Computed values

ε-SnCu3 (Pmmn), relaxed using the r2SCAN functional, a the shortest axis and b the longest | r2SCAN | (ρ₀λ)_a, constant mean free path 9.49 ×10⁻¹⁶ Ω m² | (ρ₀λ)_b, constant mean free path 9.43 ×10⁻¹⁶ Ω m² | (ρ₀λ)_c, constant mean free path 10.3 ×10⁻¹⁶ Ω m² | ρ_0λ from the directionally averaged conductivity in the constant-mean-free-path approximation 9.72 ×10⁻¹⁶ Ω m²
H2O2 adsorbed on AlN(0001) with NH2 on 3/4 of the top Al atoms and NH3 on the remaining 1/4, adsorbed without dissociation, 1.00/nm² | RPBE-D3//r2SCAN+rVV10 (remark: not checked against measurements; the slab has an unscreened polarization field) | ΔE_ads (negative means binding) -0.47 eV
polar orthorhombic HfO2 (space group Pca2_1) with 6.25% of the cations replaced by Y and 3.12% of the anions replaced by F, stress-free, one Hf30Y2O62F2 SQS, homogeneous ferroelectric reversal along the tetragonal-mediated path | r2SCAN+rVV10 (remark: the tetragonal structure is distorted) | mean displacement of the anion sublattice relative to the cation sublattice 0.559 angstrom | effective charge per anion over the polarisation reversal path -1.87 e
amorphous Si3N4 with NH2 and NH surface densities of 4.3 and 4.3 nm⁻², etch step (*N)2Si(OH)2 + H2O(g) → (*N)Si(OH)3 + *NH (H2O breaking the Si-N back bond; once the site has reacted with 1 H2O), 1.16 nm² slab cell, reaction at the Si with starting bonds of 1.63 and 1.66 Å to O and 1.75 and 1.79 Å to N, of which the 1.75 Å one is cleaved | RPBE//r2SCAN+rVV10 (remark: not checked against measurements; its edge-sharing tetrahedra may be unusually reactive; one patch of a glass that a learned potential made; one site of one small amorphous model; the surface is metastable, as it has a lower form) | energy of the product state with respect to the non-interacting reactants 0.89 eV